Computed values

Q: What does PW6B95-D3(BJ)//ωB97X-D3(BJ) give for the reactant complex (RC) of the protolysis BBr2OH(g) + H2O(g) → BBr(OH)2(g) + HBr(g) (singlet) (remark: not checked against measurements)?
A: The ΔH(298 K) relative to separated reactants is -32.3 kJ/mol.

Task: estimate the harmonic transition-state theory on optB88-vdW//rev-vdW-DF2 result for the reaction acac* + N2H4* → Hacac* + NH2NH* on Pt(111) (Hacac: acetylacetone (enol), acac: acetylacetonate) (remark: the same calculation in rev-vdW-DF2 missed its lab check on barriers; a lower minimum lies just before the saddle).
Answer: log10(k_f/s⁻¹) at 200 °C, per site at unit coverages 11.5, log10(k_f/s⁻¹) at 300 °C, per site at unit coverages 11.5 and log10(k_f/s⁻¹) at 400 °C, per site at unit coverages 11.5

Task: estimate the transition-state theory with Eckart tunneling on PW6B95-D3(BJ)//ωB97X-D3(BJ) result for the gas-phase silylation SnCl2 + Si2Cl6 → Sn(SiCl3)Cl + SiCl4 (remark: not checked against measurements).
Answer: base-10 logarithm of the limiting high-pressure rate constant k_∞ in cm³ molecule⁻¹ s⁻¹ at 100 °C -31.2, base-10 logarithm of the limiting high-pressure rate constant k_∞ in cm³ molecule⁻¹ s⁻¹ at 200 °C -27.9, base-10 logarithm of the limiting high-pressure rate constant k_∞ in cm³ molecule⁻¹ s⁻¹ at 300 °C -25.7 and base-10 logarithm of the limiting high-pressure rate constant k_∞ in cm³ molecule⁻¹ s⁻¹ at 400 °C -24.2

Q: What does DFT-HSE06 give for the (Al_{Hf}–Ta_{Hf}) defect complex in monoclinic HfO2 (charge +1, spin 1/2, about C1 symmetry, nucleus: O with 1 Al at 1.84 Å and 2 Hf at 2.04 to 2.14 Å, 2.64 Å from the atom with the most spin) (remark: a lower, rearranged state exists)?
A: The ¹⁷O HFC principal value A_ii (lowest in magnitude) is -1.05 MHz, the intermediate-magnitude principal value of the ¹⁷O hyperfine tensor is -1.11 MHz, the principal component of A(¹⁷O) with the largest absolute value is -23.4 MHz and the core-polarization contribution to the ¹⁷O isotropic hyperfine coupling constant is 6.01 MHz.

Task: estimate the DFT (LDA) result for an α-In2Se3-type monolayer of Ga2SeTe2 (Se-Ga-Te-Ga-Te from the bottom) (the polar form is the one with its fourfold metal below, in a form with one metal between sixfold and fourfold, on its own relaxed lattice) (remark: not checked against measurements; rough, as the gap is nearly or fully closed; the gap closes away from the polar form, so it's sensitive to the k-mesh).
Answer: ΔE relative to the polar phase -19.95 meV per 5-atom cell

Q: What does rev-vdW-DF2 give for Pb adatom on free-standing O-doped 1H-TaS2 monolayer (one upper-face S replaced by O) (remark: the same calculation in r2SCAN+rVV10 missed its lab check)?
A: The E_bind at the most favourable binding site, free-atom reference, positive when bound is 3.81 eV, the E_TS − E_free atom for penetration through the sheet is 1.29 eV, the adsorption energy at the most stable site relative to bulk Pb, negative if more stable than the bulk is -0.66 eV, the saddle-point energy for Pb permeation through the sheet, relative to bulk Pb is 4.44 eV, the energy at the most stable site relative to an adatom on the pristine sheet is -0.02 eV and the transition-state energy for passing through the sheet, relative to an adatom on the pristine sheet is 5.08 eV.

Q: What does HSE06 + a hydrogenic model with r2SCAN's band mass give for the point defect Br_{O} in cubic TiSrO3 (space group Pm-3m, #221) (remark: the host's gap is unsure; this method missed its lab check)?
A: The trap level E_t − E_v (0/+) is 3.33 eV and the trap depth E_c − E_t (0/+) is 0.00 eV.

Task: estimate the ωB97M-V/SMD//B3LYP-D4 result for the second transition state for Hf–O bond cleavage in Hf(OH)2F-OHf(OH)3 (HfO2 cluster model) by H3PO4 in aqueous solution (3 further explicit waters, etchant at 1 mol/L, a path on which the metal first binds the new group; at this point: H transfer).
Answer: Wiberg bond index of the Hf–O bond to the leaving group 0.55 and q_IAO(leaving O) -0.83 e

Q: What does DFT-HSE06 give for Sb on N's site in wurtzite AlN (space group P63mc) (net spin 2 μB at charge +2 and 1 μB at charge +1) (remark: the spin is unsure; from an extrapolated curve; such barriers missed their lab check, and real ones can be far lower)?
A: The hole capture barrier E_b (classical, CCD, initial charge state q = +1) is 0.25 eV.

Task: estimate the r2SCAN+rVV10 with HSE06 band edges result for the point defect Ir_{Al} in ordered Ga0.5Al0.5Sb (space group P-4m2, #115) (an ordered alloy, with the pure elements as reservoirs) (remark: a lower state may be missing; not checked against measurements).
Answer: formation energy with the Fermi level at midgap 2.23 eV and lowest-formation-energy charge state at midgap 0.00 e

Q: What does harmonic transition-state theory on r2SCAN+rVV10//rev-vdW-DF2 give for CH2CH* → CH2C* + H* on Al/Cu-terminated θ-CuAl2(101) (remark: the same calculation in rev-vdW-DF2 missed its lab check on barriers; the surface itself rearranges)?
A: The log10 of the forward rate constant in s⁻¹ at 200 °C is -3.6, the log10 of the forward rate constant in s⁻¹ at 300 °C is -0.7, the log10 of the forward rate constant in s⁻¹ at 400 °C is 1.4 and the base-10 logarithm of the per-site reverse rate constant in s⁻¹ at 300 °C and unit coverages is 3.5.

Q: What does HSE06 ΔSCF on r2SCAN+rVV10 geometries give for a Zr atom (in Cl3Zr; bonded to 3 Cl, and to 3 O of the surface) of reacted ZrCl4 (split into Cl3Zr (on In and O) and Cl (on In)) on C-type (bixbyite) In2O3(111) without adsorbates (coverage 0.56 per nm²) (remark: its lab check passed, but had no case like this; its calibration, in a metal, may not carry over; other products may be lower; less sure for a transition metal in a compound)?
A: The E_B(Zr 3d5/2) (adsorbate-free surface E_vac = 0, calibrated to one experimental line) is 187.44 eV.

Q: What does RPBE give for a single Fe adatom at a close-packed step of fcc Co(100) (remark: the same calculation in r2SCAN+rVV10 missed its lab check on metal adatoms)?
A: The adatom adsorption energy at the lower step edge, referenced to the isolated atom (negative if bound) is -4.087 eV.

Q: What does DFT-r2SCAN give for wurtzite-type GaN with zinc substituted on 25% and germanium on 25% of the cation sites (stress-free, one quasi-random Ga24Zn12Ge12N48 cell, uniform polarization reversal through the layered hexagonal structure) (remark: the same calculation in r2SCAN+rVV10 missed its lab check; real films switch at far lower fields)?
A: The intrinsic coercive field from the maximum slope of the switching path, forward is 39.9 MV/cm and the intrinsic coercive field for backward switching, from the steepest slope of the energy path is 38.8 MV/cm.

Task: estimate the DFT-r2SCAN result for the (B_{Mg}–N_{O}) defect complex in rock-salt MgO (charge -2, C4v symmetry, atom: the defect's B, with 1 N, 4 O and 7 Mg as neighbours).
Answer: highest single-atom vibrational wavenumber with all other atoms frozen 1007 cm^-1, second-highest vibrational wavenumber from the single-atom partial Hessian (all other atoms frozen) 475 cm^-1 and Einstein wavenumber along the softest principal axis (all other atoms fixed) 473 cm^-1

Q: What does HISS give for P on Ge's site next to P on Ge's site in diamond-cubic Ge (space group Fd-3m) (net spin 0 μB at charge +2 and 1 μB at charge +1) (remark: the pair isn't bound at some charges; from an extrapolated curve; such values missed their lab check)?
A: The ΔE_rel at q = +1, initial geometry q = +2 is 0.45 eV and the S_HR in charge state +1, from the geometry of charge state +2 is 26.

Task: estimate the rev-vdW-DF2 result for SiH2Cl on Si-terminated C54 TiSi2(111) with a preadsorbed iodine density of 5.9 × 10¹⁴ atoms/cm² (1.36 nm² cell) (remark: the layer has a lower arrangement that the search missed).
Answer: shortest adsorbate-surface Si-Si bond length 2.40 Å, longest Si-H bond length in the adsorbate 1.50 Å and length of the Si–Cl bond in the adsorbed state 2.08 Å

Task: estimate the LC-ωPBE-D3(BJ)/SMD//B3LYP-D4 result for aqueous-phase Ge–O bond breaking by the HF2⁻ anion in germanium silicate modeled by the GeF3-OSi(OH)3 cluster (3 further explicit waters, etchant at 1 mol/L, an alternative to the lowest path found, associative path) (remark: this method missed its lab check; rough, as a constrained structure stands in for a saddle).
Answer: free energy of activation ΔG_act (25 °C, max. rise from reactants or any prior minimum) 41.2 kJ/mol

Q: What does ωB97M-V/SMD//B3LYP-D4 give for the intermediate in the aqueous cleavage of the Si-Si bond of SiF3-SiH2BH3⁻ (a cluster model of boron-doped silicon) by OH⁻ (3 further explicit waters, etchant at 1 mol/L, associative path; at this point: adduct) (remark: continuum solvation is poor at so high a charge)?
A: The Wiberg bond index of the Si–Si bond to the leaving group is 0.90, the partial charge on the central Si from IAO population analysis is 1.59 e, the q_IAO(leaving Si) is 0.22 e and the Si–O Wiberg index for the newly created bond is 0.68.

Q: What does r2SCAN+rVV10 on rescaled PBEsol geometries give for a large monolayer island on the (211) surface of W (space group Im-3m) (unreconstructed, Wulff shape at 0 K from the step along [-111], the step along [01-1] (that of faces tilted towards (111)) and the step along [0-11] (that of faces tilted towards (100))) (remark: this method missed its lab check; not converged with the slab's thickness or the k-mesh; run without spin, though a magnetic state lies lower)?
A: The greatest island width divided by narrowest island width is 1.96, the island perimeter fraction of [-111]-oriented steps is 63 %, the ratio of total step length to island perimeter, L_step/L_tot, for the [01-1] step of surfaces misoriented toward (111) is 19 % and the ratio of total step length to island perimeter, L_step/L_tot, for the [0-11] step of surfaces misoriented toward (100) is 19 %.

Task: estimate the rev-vdW-DF2//r2SCAN+rVV10 result for the removal of one surface atom as IrO3(g) on O-covered Ir(111) at a coverage of 5.2 O atoms/nm², starting from the clean surface (0.76 nm² cell) (remark: not checked against measurements; an upper bound).
Answer: ΔE_removal at the most favorable site found, with any ligands drawn from the surface 6.35 eV

Task: estimate the LC-ωPBE-D3(BJ)/SMD//B3LYP-D4 result for Si-Ge bond breaking by OH⁻(aq) in SiGe modeled as a Si(OH)2F-GeH3 cluster (3 further explicit waters, etchant at 1 mol/L, associative path) (remark: this method missed its lab check).
Answer: ΔG of the reactant complex vs. separated reactants (25 °C) -17.4 kJ/mol, ΔG‡(TS1) vs. separated reactants (Si–O formation, 25 °C) 35.5 kJ/mol, free-energy difference at 25 °C (first intermediate, an adduct, minus separated reactants) -19.2 kJ/mol, free energy of the second transition state (Si–Ge bond breaking) relative to the isolated reactants at 25 °C 3.6 kJ/mol, second-intermediate free energy referenced to the free reactants (bond broken, entering group bonded to the centre, 25 °C) -23.5 kJ/mol and free energy of the third activated complex (H transfer) relative to the sum of the individual reactant free energies at 25 °C -14.0 kJ/mol

Q: What does transition-state theory on HSE06-D3(BJ)//r2SCAN+rVV10 with a CCSD(T) cluster correction give for the etch step (*CH2)SiF3 + H2O(g) → *CH3 + SiF3(OH)(g) (H2O breaking the last Si-C back bond) on hydroxylated (101) face of α-cristobalite (SiO2) bearing 4.9 Q³ silanols per nm² (1.63 nm² cell) (remark: r2SCAN+rVV10 missed its lab check on barriers)?
A: The log10 of the rate of passage through the TS in s⁻¹ per free site from the gas-phase reactant at 1 Torr and 25 °C is -26.6, the log10 of the rate of passage through the TS in s⁻¹ per free site from the gas-phase reactant at 1 Torr and 250 °C is -14.6, the log10 of the rate of passage through the TS in s⁻¹ per free site from the gas-phase reactant at 1 Torr and 600 °C is -8.1, the common logarithm of the rate coefficient in s⁻¹ for crossing the barrier from the adsorbed state at 25 °C is -24.9, the common logarithm of the rate coefficient in s⁻¹ for crossing the barrier from the adsorbed state at 250 °C is -9.5 and the common logarithm of the rate coefficient in s⁻¹ for crossing the barrier from the adsorbed state at 600 °C is -1.3.

Q: What does r2SCAN with semicore states give for an O atom (bonded to 1 In and 2 Ga at 1.81 to 2.08 Å) in amorphous phase of In-Ga-Zn-O with 1:2:1 cation stoichiometry (defect-free, quenched sample 6) (remark: such values missed their lab check; a learned potential made the glass)?
A: The ¹⁷O quadrupole coupling constant (C_Q) is 4.86 MHz.

Task: estimate the ωB97X-D3(BJ) result for InCp + N2H4 → In(NH2NH) + CpH (gas phase).
Answer: entropy of activation at 298 K and 1 bar (singlet pathway, from separated reactants) -141.8 J/(mol K) and zero-point energy correction to the activation enthalpy from separated reactants (singlet pathway) -11.8 kJ/mol

Q: What does r2SCAN+rVV10 on rev-vdW-DF2 geometries give for an ordered monolayer of the thiol C11H22S (R-SH → RS* + ½ H2, R = undec-10-enyl) on bare (111)-oriented silver surface (4.63 molecules per nm², 1 per cell) (remark: not checked against measurements)?
A: The WF of the uncoated surface is 4.53 eV.

Task: estimate the PBE0-D3(BJ)/SMD//B3LYP-D4 with 12 explicit outer waters result for the reaction [Ga(H2O)6]³⁺ + C8H4O4²⁻ ⇌ [Ga(C8H4O4)(H2O)4]⁺ + 2 H2O in aqueous solution (ligand, in any protonation state: phthalate) (remark: the same calculation in ωB97M-V/SMD missed its lab check; the method's mean absolute error on like measurements is 3.3 log units).
Answer: log stability constant (log₁₀ K) at 25 °C 4.2

Q: What does RPBE on r2SCAN geometries give for Zr diffusion via vacancies in W2C (space group P-31m, #162) (on W's site, paired with a vacancy of W) (remark: not checked against measurements; activation energies built on it missed their lab check)?
A: The migration barrier within the (001) plane is 3.08 eV, the upper bound on the barrier to 3D long-range migration, E_m is 3.14 eV and the maximum saddle-point energy of the dopant-moving jumps, with the lowest dopant–vacancy pair as zero is 2.64 eV.

Task: estimate the DFT-HSE06 result for the (Ga_{Al}–N_{O}) defect complex in theta-Al2O3 (space group C2/m, #12) (in its lowest form at each charge) (remark: the supercell may bias an open shell's anisotropy; not checked against measurements).
Answer: (+1/0) charge transition level above the VBM at -1.5% hydrostatic volume change 1.318 eV, (+1/0) charge transition level above the VBM at +1.5% hydrostatic volume change 1.365 eV, CTL (+1/0) referenced to the valence band edge, -2% in-plane biaxial strain on (001) 1.034 eV, CTL (+1/0) referenced to the valence band edge, +2% in-plane biaxial strain on (001) 1.606 eV, defect level E(+1/0) − E_v, uniaxially stressed along [100] to -1% strain 1.236 eV and defect level E(+1/0) − E_v, uniaxially stressed along [100] to +1% strain 1.443 eV

Q: What does DFT-r2SCAN give for the (Mg_{Si}–Ti_{Si}) defect complex in beta-Si3N4 (charge -1, C1 symmetry, local vibrational mode: the 3rd highest of 4, mostly of atoms other than the defect's Mg, in a phonon gap)?
A: The fraction of the mode's kinetic energy on one N atom 1.93 Å from the defect Mg atom is 0.34, the kinetic energy fraction of the mode localized on a N atom near the defect is 0.23, the kinetic energy fraction of the mode localized on a Ti atom near the defect is 0.10, the fractional contribution of the defect's magnesium atom to the kinetic energy of the mode is 0.03 and the kinetic energy fraction of the mode localized on a Si atom near the defect is 0.03.

Q: What does DFT-HSE06 give for Hf on Ga's site in zinc-blende GaP (space group F-43m) (net spin 1 μB at charge 0 and 2 μB at charge -1)?
A: The trap level E_t − E_v (−/0) is 2.12 eV and the trap depth E_c − E_t (−/0) is 0.14 eV.

Task: estimate the transition-state theory on HSE06-D3(BJ)//r2SCAN+rVV10 result for the etch step *SnF + HF(g) → *SnF-F + H (on 1 O) (HF splitting its H-F bond; once the site has reacted with 1 HF) on pristine (110) facet of rutile-phase SnO2 (1.29 nm² cell) (remark: not checked against measurements; a barrierless path may exist; a higher saddle may lie on the way; sensitive to the slab's thickness).
Answer: log10 of the rate of passage through the TS in s⁻¹ per free site from the gas-phase reactant at 1 Torr and 250 °C 3.8, log10 of the rate of passage through the TS in s⁻¹ per free site from the gas-phase reactant at 1 Torr and 600 °C 3.2, common logarithm of the rate coefficient in s⁻¹ for crossing the barrier from the adsorbed state at 25 °C -1.9, common logarithm of the rate coefficient in s⁻¹ for crossing the barrier from the adsorbed state at 250 °C 4.5 and common logarithm of the rate coefficient in s⁻¹ for crossing the barrier from the adsorbed state at 600 °C 7.8